Simulation summary

## AgTaTeO6 in No. 163
DFT (r2SCAN) results
electronic dielectric constant: 4.37
vibrational part of the static dielectric constant: 9.16
refractive index n: 2.09
birefringence: 0.313
normal-incidence reflectivity from ε_∞: 0.124
electronic polarizability α_e: 15.6 Å³ per formula unit

## C12H10Br2FeN2O6 in No. 14
r2SCAN+rVV10 and HSE06 results
electronic dielectric constant: 3.06
vibrational part of the static dielectric constant: 1.04
refractive index n: 1.75
birefringence: 0.303
normal-incidence reflectivity from ε_∞: 0.074
electronic polarizability α_e: 33.9 Å³ per formula unit

## BiAu3O6 in C2/m
hybrid DFT (HSE06) results
electronic dielectric constant: 6.53
refractive index n: 2.55
birefringence: 0.670
normal-incidence reflectivity from ε_∞: 0.191
electronic polarizability α_e: 22.6 Å³ per formula unit

## InGeF5 in No. 71
hybrid DFT (HSE06) results
electronic dielectric constant: 2.51
refractive index n: 1.58
birefringence: 0.081
normal-incidence reflectivity from ε_∞: 0.051
electronic polarizability α_e: 9.19 Å³ per formula unit